At the r²SCAN level, InAl3AsSb3 (space group R3m) shows a calculated density of 4.525 g/cc, an average nearest-neighbor distance of 2.615 Å, a cell parameter a of 4.357 Å, a lattice parameter c of 42.59 Å and an As-site bond length averaged over the 4 nearest neighbours of 2.611 Å.
At the r²SCAN level, SrAlPd₂Ga (space group I-4m2) shows a calculated density of 6.533 g/cc, an average nearest-neighbor distance of 2.692 Å, a cell parameter a of 4.254 Å, a lattice parameter c of 11.16 Å and an Al-site bond length averaged over the 4 nearest neighbours of 2.535 Å.
According to r2SCAN+rVV10, TaMnS4 (space group P2/m) has a calculated density of 5.037 g/cc, an average nearest-neighbor distance of 2.406 Å, a mean separation ⟨d⟩ between manganese and its 6 closest neighbors of 2.418 Å and a mean separation ⟨d⟩ between tantalum and its 6 closest neighbors of 2.446 Å.
At the r²SCAN level, Cs₄STe (space group R-3m) shows a calculated density of 3.644 g/cc, an average nearest-neighbor distance of 3.605 Å, a cell parameter a of 6.050 Å, a lattice parameter c of 29.81 Å and a Cs-site bond length averaged over the 10 nearest neighbours of 4.062 Å.
In the lab, CuAlO2 (R-3m) shows a density of 5.06 g/cm³ (delafossite) and a = 2.852, c = 16.83 Å (delafossite, powder X-ray diffraction). At the r²SCAN level, delafossite CuAlO₂ (space group R-3m) shows a calculated density of 5.140 g/cc, an average nearest-neighbor distance of 1.872 Å, a cell parameter a of 2.845 Å, a lattice parameter c of 16.94 Å and a Cu-site bond length averaged over the 2 nearest neighbours of 1.861 Å.
According to r²SCAN, GaAlAs2 (space group Pmm2) has a calculated density of 4.485 g/cc, an average nearest-neighbor distance of 2.454 Å, a cell parameter a of 4.014 Å, a b of 12.04 Å, a lattice parameter c of 5.665 Å and an As-site bond length averaged over the 4 nearest neighbours of 2.456 Å.
According to r²SCAN, HgCdSn2Sb4 (space group I-4) has a calculated density of 6.161 g/cc, an average nearest-neighbor distance of 2.825 Å, a cell parameter a of 6.562 Å, a lattice parameter c of 12.99 Å and a Hg-site bond length averaged over the 4 nearest neighbours of 2.819 Å.
At the r²SCAN level, HfZrMo2Si2 (space group Cm) shows a calculated density of 8.695 g/cc, an average nearest-neighbor distance of 2.616 Å, a cell parameter a of 8.785 Å, a b of 5.109 Å, a lattice parameter c of 6.163 Å and a lattice parameter β (conventional cell) of 134.4 °.
In experiments on Mg2Si (antifluorite, Fm-3m), the density is 1.99 g/cm³. At the r²SCAN level, Ni2In-type Mg₂Si shows a calculated density of 2.181 g/cc, an average nearest-neighbor distance of 2.796 Å, a cell parameter a of 3.150 Å, a lattice parameter c of 13.59 Å and a Si-site bond length averaged over the 12 nearest neighbours of 2.973 Å.
At the r²SCAN level, WAg2Cu (space group Pmmm) shows a calculated density of 12.45 g/cc, an average nearest-neighbor distance of 2.648 Å, a cell parameter a of 2.648 Å, a b of 4.186 Å, a lattice parameter c of 5.574 Å and an Ag-site bond length averaged over the 12 nearest neighbours of 2.800 Å.
According to r²SCAN, Ga₃AlP₄ (space group Amm2) has a calculated density of 3.675 g/cc, an average nearest-neighbor distance of 2.363 Å, a cell parameter a of 3.861 Å, a b of 7.721 Å, a lattice parameter c of 10.91 Å and a P-site bond length averaged over the 4 nearest neighbours of 2.364 Å.
As measured, unstrained Sr2RuH6 (fluorite-type metal lattice, Fm-3m) has a density of 4.25 g/cm³. According to r²SCAN, Sr₂RuH₆ (space group Fm-3m) (+1% biaxial strain in the (001) plane) has a calculated density of 4.221 g/cc, an average nearest-neighbor distance of 1.936 Å, a d_min(Ru–first shell) of 1.717 Å, a longest Ru bond length in the first coordination shell of 1.718 Å and a (001) out-of-plane strain of -0.436 %.
According to r²SCAN, CsClF₆ (space group R-3m) has a calculated density of 3.268 g/cc, an average nearest-neighbor distance of 1.976 Å, a d_min(Cl–first shell) of 1.796 Å and a longest Cl bond length in the first coordination shell of 1.796 Å.
At the HSE06 level, Rb₆Te₂SeS (space group P3) shows a calculated density of 3.475 g/cc, an average nearest-neighbor distance of 3.240 Å, a cell parameter a of 9.191 Å, a lattice parameter c of 5.742 Å and an average distance from the Rb site to the atoms in its nearest-neighbour shell of 3.953 Å.
According to r²SCAN, Li₂AcGaSe₃S (space group Cm) has a calculated density of 5.161 g/cc, an average nearest-neighbor distance of 2.484 Å, a cell parameter a of 7.882 Å, a b of 9.821 Å, a lattice parameter c of 6.219 Å and a lattice parameter β (conventional cell) of 129.2 °.
According to r²SCAN, AgInSeS (space group Pm) has a calculated density of 5.213 g/cc, an average nearest-neighbor distance of 2.497 Å, a cell parameter a of 5.922 Å, a b of 4.239 Å, a lattice parameter c of 8.469 Å and a lattice parameter β (conventional cell) of 90.69 °.
At the r²SCAN level, Rb₃PTe₄ (space group I-43m) shows a calculated density of 3.905 g/cc, an average nearest-neighbor distance of 2.899 Å, a cell parameter a of 8.787 Å and a Rb-site bond length averaged over the 4 nearest neighbours of 3.588 Å.
At the PBEsol level, MgHf3ZrZn (space group I4/mmm) shows a calculated density of 9.604 g/cc, an average nearest-neighbor distance of 2.972 Å, a cell parameter a of 4.457 Å, a lattice parameter c of 24.94 Å, a mean separation ⟨d⟩ between zirconium and its 12 closest neighbors of 3.027 Å and a mean separation ⟨d⟩ between hafnium and its 12 closest neighbors of 3.106 Å.
At the PBEsol level, NaAgO (space group Cmme) shows a calculated density of 5.372 g/cc, an average nearest-neighbor distance of 2.174 Å, a cell parameter a of 5.608 Å, a b of 6.122 Å, a lattice parameter c of 5.289 Å and an O-site bond length averaged over the 2 nearest neighbours of 2.086 Å.
At the r²SCAN level, Zn₄SiGe₃N₈ (space group P1) shows a calculated density of 5.810 g/cc, an average nearest-neighbor distance of 1.863 Å, a cell parameter a of 5.145 Å, a b of 5.392 Å, a lattice parameter c of 6.383 Å and a mean separation ⟨d⟩ between silicon and its 4 closest neighbors of 1.755 Å.
When RuSe2 (pyrite, Pa-3) is measured, the density is 8.25 g/cm³. At the r²SCAN level, RuSe₂ (space group P4₂/mnm) shows a calculated density of 7.062 g/cc, an average nearest-neighbor distance of 2.445 Å, a cell parameter a of 5.634 Å, a lattice parameter c of 3.838 Å and a Se-site bond length averaged over the 3 nearest neighbours of 2.455 Å.
According to rVV10, Hf₂PtS₂Se₄ (space group P3m1) has a calculated density of 7.292 g/cc, an average nearest-neighbor distance of 2.602 Å, a cell parameter a of 3.738 Å, a lattice parameter c of 17.54 Å and a Hf-site bond length averaged over the 6 nearest neighbours of 2.667 Å.
At the r²SCAN level, ZrNbN2 (space group P4/mmm) shows a calculated density of 7.737 g/cc, an average nearest-neighbor distance of 2.248 Å, a mean separation ⟨d⟩ between zirconium and its 6 closest neighbors of 2.250 Å and a mean separation ⟨d⟩ between niobium and its 6 closest neighbors of 2.250 Å.
According to r²SCAN, Mg₃ZnGe₈ (space group R-3m) has a calculated density of 4.850 g/cc, an average nearest-neighbor distance of 2.625 Å, a cell parameter a of 7.846 Å, a lattice parameter c of 13.86 Å and a Zn-site bond length averaged over the 8 nearest neighbours of 2.846 Å.
At the rVV10 level, TaReS3Te (space group P3m1) shows a calculated density of 7.688 g/cc, an average nearest-neighbor distance of 2.518 Å, a cell parameter a of 3.426 Å, a lattice parameter c of 12.56 Å and a Re-site bond length averaged over the 6 nearest neighbours of 2.446 Å.
According to r²SCAN, TiPtGe (space group P6₃mc) has a calculated density of 10.74 g/cc, an average nearest-neighbor distance of 2.554 Å, a cell parameter a of 4.191 Å, a lattice parameter c of 6.417 Å and a Ti-site bond length averaged over the 14 nearest neighbours of 2.964 Å.
According to PBEsol, Y₄Ti₄Pb₃Ge (space group I4mm) has a calculated density of 7.445 g/cc, an average nearest-neighbor distance of 2.894 Å, a cell parameter a of 5.938 Å, a lattice parameter c of 15.71 Å and a Pb-site bond length averaged over the 9 nearest neighbours of 3.013 Å.
At the r²SCAN level, SrMg2As2 (space group P-3m1) shows a calculated density of 3.800 g/cc, an average nearest-neighbor distance of 2.779 Å, a cell parameter a of 4.411 Å, a lattice parameter c of 7.420 Å and an As-site bond length averaged over the 4 nearest neighbours of 2.680 Å.
At the r²SCAN level, HfZrAl (space group Pm) shows a calculated density of 7.949 g/cc, an average nearest-neighbor distance of 2.974 Å, a mean separation ⟨d⟩ between zirconium and its 12 closest neighbors of 3.097 Å and a mean separation ⟨d⟩ between hafnium and its 12 closest neighbors of 3.120 Å.
According to r²SCAN, Cs₂TaOBr₄Cl (space group I4mm) has a calculated density of 4.449 g/cc, an average nearest-neighbor distance of 2.650 Å, a cell parameter a of 7.421 Å, a lattice parameter c of 11.09 Å, a mean nearest-neighbour distance of Cl of 2.626 Å and a mean nearest-neighbour distance of Br of 2.576 Å.
According to r²SCAN, ZrTiNi (space group P4/nmm) has a calculated density of 6.658 g/cc, an average nearest-neighbor distance of 2.655 Å, a cell parameter a of 3.082 Å, a lattice parameter c of 10.39 Å and a Ni-site bond length averaged over the 13 nearest neighbours of 2.849 Å.
According to r²SCAN, Mo₃Ru (space group Immm) has a calculated density of 10.63 g/cc, an average nearest-neighbor distance of 2.644 Å, a cell parameter a of 3.116 Å, a b of 4.441 Å, a lattice parameter c of 8.778 Å and a Mo-site bond length averaged over the 8 nearest neighbours of 2.692 Å.